DFT results

Compound, Symmetry, System, Method, Remark, Result, measured
KSiBO4, I-4, -, r2SCAN meta-GGA, -, self-trapping energy EST of a hole 0.75 eV; self-trapped hole level depth 1.90 eV, -
V7Pt, "Pm-3, no. 200", -, DFT (PBE), -, ρ 8.32 g/cm³; formation energy ΔEcp relative to the most competing phases -16 meV per atom; cohesive energy Ec 5.65 eV/atom; density of states at the Fermi level 1.30 per eV per atom, -
CsBaAs, "F-43m, no. 216", -, r²SCAN+rVV10, -, enthalpy of formation -0.84 eV/atom, -
"sodium-doped Cu2O with a dopant concentration of 10^18 cm⁻³, annealed at 600 °C after growth at 875 °C, an anion share of 1 and a hydrogen partial pressure of 10^0 bar", -, -, r²SCAN, "hydrogen from H2 or its compound with the anion, whichever gives it the lower chemical potential", acceptor level measured from the valence-band edge 0.145 eV; log10 of the compensating charge density in e/cm³ 16.07, -
Cu2SO4, Fddd, N on O's site, "the study of a defect (r²SCAN, against HSE06's band edges, with one trapped carrier's self-interaction removed)", -, "defect formation energy (DFE) with EF at the center of the band gap, under defect-favoring growth conditions 1.90 eV", -
scheelite-type barium tungstate, -, -, DFT (PBEsol), -, enthalpy of formation -2.70 eV/atom, formation enthalpy -407 kcal/mol (298 K)
PbSb2F14, "P-1, no. 2", -, HSE06 hybrid DFT, -, calculated Eg (direct) 4.47 eV, -
(101)-oriented LaIrZnSn2 surface, "P4/nmm, no. 129", -, "learned potential, on a structure that it relaxed and DFT didn't", -, "E_ads(C) (MLIP relaxation and energy) 2.25 eV; ΔE_ads of CH3 (ML potential for both geometry optimisation and energy) 0.68 eV; ΔE_ads(C) − ΔE_ads(CH3) (MLIP energies, MLIP-relaxed geometry) 1.58 eV", -
Zr2HgBiN, "P-3m1, no. 164", -, r2SCAN meta-GGA, -, calculated E_gap 0.00 eV, -
Pt3Zn, P2/m, (10-1) surface, r2SCAN meta-GGA, -, work function Φ 5.34 eV, -
NaAs4O6Cl, "R3m, no. 160", -, vdW-DF3-opt2, -, magnetic moment 0.00 μB per atom, -
LiAlSiO4, I212121, -, r2SCAN meta-GGA, -, enthalpy of formation -2.98 eV/atom, "LiAlSiO4 (β-eucryptite): formation enthalpy -2060 kJ/mol, or -3.0494 eV/atom (single crystal, 298 K)"